Task: estimate the DFT (LDA) result for rhombohedral Cd₂In₃MnS₈ (R3̄m, No. 166) (remark: doubtful).
Answer: ΔEf -0.65 eV per atom

Task: estimate the r²SCAN+D3(BJ) result for orthorhombic AgS₂TaO₇ (Cmcm, No. 63).
Answer: ΔEf -1.69 eV per atom